According to r2SCAN+rVV10, a single Pt adatom on the Al(111) surface (adsorption only, no surface reaction) (remark: this method missed its lab check) has a binding energy relative to the free atom (positive = bound) of 6.42 eV.
At the PBEsol level, a single Ru adatom on Si(110), with one H on each top Si atom (including any reaction with the surface) (remark: the same calculation in r2SCAN+rVV10 missed its lab check; it reacts with the surface, and a lower structure may well be missing) shows a binding energy relative to the free atom (positive = bound) of 6.11 eV.
According to r2SCAN+rVV10, Co_1 on clean TiN(100) (adsorption only, no surface reaction) (remark: this method missed its lab check) has a binding energy relative to the free atom (positive = bound) of 2.33 eV.
According to PBEsol, one In adatom on pristine θ-TaN(0001) with Ta termination (adsorption only, no surface reaction) (remark: the same calculation in r2SCAN+rVV10 missed its lab check) has a binding energy relative to the free atom (positive = bound) of 3.33 eV.
According to RPBE, a single Ru adatom on bare C54-TiSi2(001) (including any reaction with the surface) (remark: the same calculation in r2SCAN+rVV10 missed its lab check; may include a change of the surface itself; it reacts with the surface, and a lower structure may well be missing; the thin slab distorts; the surface is metastable, as it has a lower form) has a binding energy relative to the free atom (positive = bound) of 6.57 eV.
At the RPBE level, a single Au adatom on Ta(110) (unreacted with the surface) (remark: the same calculation in r2SCAN+rVV10 missed its lab check) shows a binding energy relative to the free atom (positive = bound) of 3.68 eV.
At the HSE06+D3(BJ)//r2SCAN+rVV10 level, a single Mo adatom on bare rutile TiO2(110) (adsorption only, no surface reaction) (remark: the same calculation in r2SCAN+rVV10 missed its lab check; the program warned about an electronic state; depends on the slab's thickness) shows a binding energy relative to the free atom (positive = bound) of 2.23 eV.
According to r2SCAN+rVV10, a single Rh adatom on bare α-Al2O3(0001) (unreacted with the surface) (remark: this method missed its lab check) has a binding energy relative to the free atom (positive = bound) of 2.11 eV.
At the r2SCAN+rVV10 level, a single Sb adatom on α-cristobalite SiO2(101) with 4.9 single silanols per nm² (adsorption only, no surface reaction) (remark: this method missed its lab check) shows a binding energy relative to the free atom (positive = bound) of 0.19 eV.
At the rev-vdW-DF2 level, a single Sb adatom on bare monoclinic HfO2(-111) (unreacted with the surface) (remark: the same calculation in r2SCAN+rVV10 missed its lab check) shows a binding energy relative to the free atom (positive = bound) of 1.24 eV.
According to RPBE, a single Cu adatom on the Rh(111) surface (adsorption only, no surface reaction) (remark: the same calculation in r2SCAN+rVV10 missed its lab check) has a binding energy relative to the free atom (positive = bound) of 2.58 eV.
At the PBEsol level, a single Ir adatom on bare GaN(10-10) (unreacted with the surface) (remark: the same calculation in r2SCAN+rVV10 missed its lab check) shows a binding energy relative to the free atom (positive = bound) of 4.20 eV.
According to PBEsol, a single Ta adatom on the Cu(100) surface (adsorption only, no surface reaction) (remark: the same calculation in r2SCAN+rVV10 missed its lab check) has a binding energy relative to the free atom (positive = bound) of 5.26 eV.
At the PBEsol level, a single Ni adatom on monolayer MoSe2 (unreacted with the surface) (remark: the same calculation in r2SCAN+rVV10 missed its lab check) shows a binding energy relative to the free atom (positive = bound) of 3.59 eV.
According to r2SCAN+rVV10, a single W adatom on the Ir(111) surface (adsorption only, no surface reaction) (remark: this method missed its lab check) has a binding energy relative to the free atom (positive = bound) of 6.66 eV.
According to r2SCAN+rVV10, a single Cu adatom on the bare W termination of WC(0001) (adsorption only, no surface reaction) (remark: this method missed its lab check) has a binding energy relative to the free atom (positive = bound) of 3.82 eV.